CsYRu4Ge2As2 in P4/mmm, no. 123 / r2SCAN meta-GGA / ⟨γ⟩_Wulff 0.69 J m-2 / fraction of the Wulff shape covered by the predominant {hkl} family 66 % / equilibrium morphology flatness 4.02 / equilibrium crystal shape (ECS) elongation 1 / sphericity of the Wulff shape 0.68 / formation energy of a 5 nm nanoparticle -0.457 eV per atom